Simulation summary

Q: What does PBE give for ordered Ta0.5Nb0.5P2 (#8) (uniaxially strained by +0.75% along [100])?
A: The longest distance from Nb to its first shell of neighbours is 2.633 Å and the mean transverse strain is -0.167 %.

Q: What does PBE+D3(BJ) give for NbWMo2S8 (Imm2)?
A: The longest distance from Nb to its first shell of neighbours is 2.450 Å.

Task: estimate the PBE result for TaNbO5 (#11) (-1.5% (001) biaxial strain).
Answer: longest distance from Nb to its first shell of neighbours 2.329 Å and strain normal to the (001) plane 1.054 %

Task: estimate the PBEsol result for Li2TaNbO6 (C2) (+1% uniaxial strain along [010]).
Answer: longest distance from Nb to its first shell of neighbours 2.042 Å and mean transverse strain -0.095 %

Task: estimate the PBE result for Hf3NbC2N2 (#8) (uniaxially strained by -3% along [001]).
Answer: longest distance from Nb to its first shell of neighbours 2.333 Å and mean transverse strain 0.755 %

Q: What does PBE give for TiNb2N3 (Immm) (+1% uniaxial strain along [001])?
A: The longest distance from Nb to its first shell of neighbours is 2.236 Å and the mean transverse strain is -0.305 %.

Task: estimate the PBE result for Ta2NbAsO10 (#6) (under 5 GPa).
Answer: longest distance from Nb to its first shell of neighbours 2.236 Å and change in volume -2.983 %

Task: estimate the PBE result for Nb2O5 (#65) (uniaxially strained by +2.4% along [100]).
Answer: longest distance from Nb to its first shell of neighbours 2.216 Å and mean transverse strain -0.712 %

Q: What does PBE give for baddeleyite-type NbNO (P21/c) (+3% uniaxial strain along [001])?
A: The longest distance from Nb to its first shell of neighbours is 2.254 Å and the mean transverse strain is -0.629 %.

Task: estimate the PBE result for Nb5MoN6 (Amm2) (+1% uniaxial strain along [010]).
Answer: longest distance from Nb to its first shell of neighbours 2.237 Å and mean transverse strain -0.244 %

Q: What does PBEsol give for ordered Ta0.125Nb0.875C (#10) (+2% (001) biaxial strain)?
A: The longest distance from Nb to its first shell of neighbours is 2.252 Å and the strain normal to the (001) plane is -1.417 %.

Q: What does PBEsol give for Ta3NbO10 (Amm2) (+1% uniaxial strain along [100])?
A: The longest distance from Nb to its first shell of neighbours is 1.997 Å and the mean transverse strain is -0.093 %.

Task: estimate the PBEsol result for Nb3WO8 (Immm) (at 5 GPa).
Answer: longest distance from Nb to its first shell of neighbours 2.064 Å and change in volume -1.798 %

Q: What does PBE give for HfTa3NbC5 (#44) (+1.5% (001) biaxial strain)?
A: The longest distance from Nb to its first shell of neighbours is 2.289 Å and the strain normal to the (001) plane is -0.815 %.

Q: What does r2SCAN give for ordered Nb0.75Ta0.25O2 (#21) (+2% (100) biaxial strain)?
A: The longest distance from Nb to its first shell of neighbours is 2.258 Å and the strain normal to the (100) plane is -1.418 %.

Task: estimate the PBEsol result for NbTiV2Si4 (#47) (+2% (010) biaxial strain).
Answer: longest distance from Nb to its first shell of neighbours 2.894 Å and strain normal to the (010) plane -2.480 %

Q: What does PBE give for HfNbV2O8 (#12) (+2.4% (100) biaxial strain)?
A: The longest distance from Nb to its first shell of neighbours is 2.026 Å and the strain normal to the (100) plane is -3.047 %.

Task: estimate the PBE result for ordered NbAs0.25P0.75 (#5) (+0.5% (001) biaxial strain).
Answer: longest distance from Nb to its first shell of neighbours 2.605 Å and strain normal to the (001) plane -0.207 %

Task: estimate the PBEsol result for Ti5NbN6 (#12) (-1.5% (001) biaxial strain).
Answer: longest distance from Nb to its first shell of neighbours 2.164 Å and strain normal to the (001) plane 0.967 %

Task: estimate the PBE result for CdZnNbVO7 (#1) (-2% (001) biaxial strain).
Answer: longest distance from Nb to its first shell of neighbours 1.943 Å and strain normal to the (001) plane 2.145 %

Task: estimate the PBE result for NbReB (#69) (uniaxially strained by +3% along [001]).
Answer: longest distance from Nb to its first shell of neighbours 3.087 Å and mean transverse strain -0.798 %

Task: estimate the PBEsol result for YNbO4 (#4) (-2.4% (100) biaxial strain).
Answer: longest distance from Nb to its first shell of neighbours 2.133 Å and strain normal to the (100) plane 1.837 %

Task: estimate the PBE result for Ta3Nb5N8 (Imm2) (-1.2% uniaxial strain along [001]).
Answer: longest distance from Nb to its first shell of neighbours 2.228 Å and mean transverse strain 0.290 %

Q: What does PBE give for Ta2NbSi6 (#21)?
A: The longest distance from Nb to its first shell of neighbours is 2.839 Å.